Computed values

r²SCAN run on EuPt₂As₂ (P4/nmm, #129) finished: average Bader volume of Eu = 18.9 Å3, average Bader volume of Pt = 21.7 Å3, average Bader volume of As = 17.7 Å3